DFT results

Q: What does optB88-vdW give for PbP (C2/m)?
A: The theoretical bandgap energy is 0.00 eV.

Task: estimate the BEEF-vdW result for Rb2AuBr (P4/mmm) (remark: without LO-TO splitting).
Answer: highest Γ-point phonon frequency 91 cm^-1

Q: What does r2SCAN give for CdZn3Te4 (R3m) (+3% uniaxial strain along [11-20])?
A: The E_strained − E_unstrained is 4.597 meV atom⁻¹ and the stress along the uniaxial loading direction (positive for tension) is 1.605 GPa.

Q: What does PBEsol give for CoNb (P2/m)?
A: The lowest optical phonon frequency at Γ (imaginary shown as negative) is 61.12 cm^-1.